DFT results

Q: What does HSE06 ΔSCF on r2SCAN geometries give for an In atom (neighbours O at 2.11, 2.12, 2.22, 2.35 and 2.37 Å; H at 1.94 Å; nearest metal In at 3.29 Å; 1.94 Å from the defect) at an O vacancy holding one H (charge +1; as H on metal; the missing O was bonded to 3 In; nearest metals In at 1.9 Å, In at 2.2 Å, In at 2.8 Å, In at 3.3 Å and In at 3.6 Å) in amorphous In-Ga-Zn-O (In:Ga:Zn = 10:1:1) (remark: not checked against measurements; a learned potential made the glass; without the cell's charged background, about 0.2 eV higher per unit of positive charge)?
A: The ΔE_B(In 3d) with respect to the pristine-film In average is 0.24 eV.

Q: What does ωB97X-D3(BJ) give for the gas-phase ligand metathesis Ir(acac)(CO)2 + SiCl4 → IrCl(CO)2 + SiCl3OC(CH3)(CHC(CH3)(O)) (acac: acetylacetonate)?
A: The singlet TS entropy with respect to the isolated reactants (step 1 of 2, 298 K, 1 bar) is -184.0 J/(mol K) and the zero-point energy contribution to the transition-state enthalpy relative to the separated reactants (singlet pathway, step 1 of 2) is 1.6 kJ mol⁻¹.

Q: What does LAK on r2SCAN geometries give for an O vacancy (charge +1; the missing O was bonded to 3 Ga; nearest metals Ga at 1.7 Å, Ga at 1.7 Å, Ga at 1.8 Å, Ga at 3.7 Å and Ga at 3.7 Å) in am-Ga2O3 (remark: not checked against measurements; a learned potential made the glass; this form is never the stable one in HSE06)?
A: The In, Ga and H hyperfine-induced ESR width (SD of the full spectrum about its centre) is 73.4 mT, the rms EPR linewidth ΔB_rms (whole pattern, In, Ga and H hyperfine structure, top-contributing nucleus left out) is 43.8 mT and the PR_spin (fraction of cell, ≈180 atoms) is 0.045.

Task: estimate the CCSD(T)//PBE0-D3(BJ) result for the gas-phase reaction Se(NEt2)2 → Se(NHEt)(NEt2) + C2H4 (remark: not checked against measurements).
Answer: ΔH^‡(298 K), single step 263.3 kJ mol⁻¹

Task: estimate the rev-vdW-DF2 result for the band of the antisymmetric Si-H stretch of SiH2 bonded to C and Ge (one mode per cell) at the reacting site after the step SiH3CH3(g) → SiH2CH3* + H* (at neighbouring atoms of two dimers in one row (bare Si and bare Ge)) on bare Si(001) slab with the (2×1) reconstruction (cell area 2.4 nm²) (remark: not checked against measurements; the product may have lower forms).
Answer: surface-normal component of the infrared intensity per cell 3.2 km/mol

Q: What does r2SCAN+rVV10 give for MeOH adsorbed on Co(0001), with a full layer of H in fcc hollows (adsorbed without dissociation, 1.19/nm²)?
A: The net atoms-in-molecules (Bader) charge on the adsorbate is 0.00 e, the ΔWF on adsorption is -0.35 eV and the size of the Hirshfeld-partitioned spin moment on the adsorbed species is 0.01 μB.

Q: What does harmonic transition-state theory on RPBE//rev-vdW-DF2 give for CCHCHCCHC(C)O(ads) → CCHCHCCHCO(ads) + C(ads) on Rh(211)?
A: The log10 k_f(200 °C) in s⁻¹ is 5.6, the log10 k_f(300 °C) in s⁻¹ is 7.0, the log10 k_f(400 °C) in s⁻¹ is 8.0 and the common logarithm of the rate constant of the back reaction in s⁻¹ per site, at 300 °C and unit coverages is 0.6.

Q: What does r2SCAN+rVV10 give for a freestanding (100)-oriented ZrO2 thin film 8 cation layers thick, cut from the ferroelectric orthorhombic Pca2_1 phase (bare slab, polar direction along c) (remark: not checked against measurements)?
A: The effective coordination number (ECoN) of cation layer 1, counted from the surface (average of the two surfaces) is 4.8, the effective coordination number (ECoN) of cation layer 2, counted from the surface (average of the two surfaces) is 6.1, the effective coordination number (ECoN) of cation layer 3, counted from the surface (average of the two surfaces) is 6.5 and the effective coordination number (ECoN) of cation layer 4, counted from the surface (average of the two surfaces) is 6.6.

Task: estimate the r2SCAN+rVV10//rev-vdW-DF2 result for the reaction Ru(acac)3(g) + 3/2 SiH(CH3)3(g) → Ru(s) + 3/2 SiH3OC(CH3)(CHC(CH3)(O))(g) + 21/4 C2H4(g) + 3/2 CO2(g) (acac: acetylacetonate) (remark: this method missed its lab check, putting depositions too far uphill).
Answer: reaction energy from total electronic energies 5.95 eV, ΔG_rxn (200 °C, each gas at 1 bar) 1.22 eV, ΔG_rxn (300 °C, each gas at 1 bar) 0.34 eV and ΔG_rxn (400 °C, each gas at 1 bar) -0.52 eV

Q: What does r2SCAN+rVV10 give for TiN(111), with a full layer of O in the places of the next N, after adsorbing 3.2 F per nm² (0.93 nm² cell) (remark: a rebuilt layer, which a real surface needn't reach)?
A: The Bader charge state (average net charge) of newly added F attached to 1 Ti is -0.61 e and the mean length of the F-Ti bonds formed by added F with Ti coordination number 1 is 1.753 angstrom.

Task: estimate the ωB97M-V/C-PCM//B3LYP-D4 result for aqueous-phase oxidative attack of H2O2 on the Ge–Ge bond of a GeH(GeH3)F-GeH3 cluster representing germanium (extra explicit H2O: 3, etchant: 1 mol/L, reaction type: multistep oxidation) (remark: this method missed its lab check; the change with temperature is unreliable; ωB97M-V's barriers for Ge and SiGe are far above those from measured etch rates).
Answer: lg(k/s⁻¹) per bond from Eyring theory at 80 °C and c(etchant) = 1 mol/L -8.7

Task: estimate the r2SCAN+rVV10 result for wurtzite AlN with Mg on 16.7% of the cation sites and Zr on 16.7% of the cation sites ((0001) film at -3% biaxial strain, one quasi-random Al32Mg8Zr8N48 cell).
Answer: mean net Bader charge of Al 2.50 e, mean net Bader charge of Mg 1.69 e, mean net Bader charge of Zr 2.27 e and mean net Bader charge of N -2.32 e

Q: What does RPBE give for the Si vacancy on the Si-terminated C49-HfSi2(021) surface (bulk-terminated surface) (remark: the same calculation in r2SCAN missed its lab check on pure metals' adatoms; another, rearranged cut of this plane is lower; this ideal face wouldn't be stable in equilibrium)?
A: The E_m∥, migration barrier in the [100] direction is 0.94 eV, the E_f + E_m, diffusion ∥ [100], stoichiometric, 300 °C is 1.45 eV, the saddle-point energy for migration along [100] relative to the path's lowest metastable state is 0.73 eV, the migration barrier across [100] is 1.60 eV and the total activation energy of diffusion (E_form + E_mig), direction perpendicular to [100], stoichiometric crystal at 300 °C is 2.12 eV.

Q: What does ωB97M-V//ωB97X-D3(BJ) give for the gas-phase dissociation In(NHMe)⁻ → In⁻ + NHMe (remark: not checked against measurements; an atom's spin-orbit lowering may be too small; more diffuse functions might bind the anion more)?
A: The 0 K dissociation energy is 2.49 eV.

Q: What does scalar-relativistic r2SCAN give for a pair of neutral Tc and Cs atoms in vacuum (minimum-energy electronic state among those found)?
A: The HOMO energy at 2.4 Å is -2.75 eV and the HOMO energy at 2.6 Å is -2.30 eV.

Task: estimate the transition-state theory on r2SCAN+rVV10 result for the reaction OH* + toluidine → C7H8N* + H2O (toluidine = p-toluidine) on a-SiO2 (4.1 OH/nm²) (lateral cell area 1.45 nm², under 10 Pa of gas) (remark: not checked against measurements; one patch of a glass that a learned potential made; the slab has a lower form).
Answer: E_a for desorption of the gaseous product (Arrhenius, 250 °C) 0.43 eV, log10 of the frequency factor for desorption of the gaseous product in s⁻¹ at 250 °C 15.6 and 250 °C desorption rate constant of the gaseous product, as log10(k/s⁻¹) 11.5